| compound | symmetry | case | functional | remark | energy of substitution [eV] |
|---|---|---|---|---|---|
| Nb$_{4}$FeSi | #124 | Si-site Ga (GaSi), substitution level 1/4 | PET-OMAD-S (machine-learned potential) | - | 0.91 |
| YAl$_{3}$N$_{4}$ | #156 | N-site C (CN) (site 2 of 4), substitution level 1/16 | MACE-MPA-0+D3(BJ) (machine-learned potential) | - | 3.84 |
| WMoTe4 | P-6m2 | Sc substituting for W, under -1.6% of biaxial strain in the (0001) plane, 1 in 4 | DFT-PBE | doubtful: it includes the strain energy of another functional's geometry | -1.27 |
| Cu$_{2}$InAlO$_{4}$ | #2 | Al-site Pb (PbAl), substitution level 1/4 | DFT-PBE | - | 5.35 |
| pyrochlore lanthanum dititanate | #227 | Ti-site vanadium, substitution level 1/8 | WC | doubtful: it includes the strain energy of another functional's geometry | 2.61 |
| Ti$_{2}$CoAuGe$_{2}$ | #31 | Au-site Zn (ZnAu), substitution level 1/4 | DFT-PBE | doubtful: it includes the strain energy of another functional's geometry | -0.04 |
| BiSbSe$_{2}$Te | #8 | Se-site S (SSe) (site 1 of 4), substitution level 1/12 | PET-OMat-S+D3(BJ) (machine-learned potential) | - | -0.05 |
| C11b Hf$_{2}$Cu | - | Cu-site Co (CoCu), -0.8% biaxial strain in the (001) plane, 1/9 doping | SevenNet-0 (machine-learned potential) | - | -0.16 |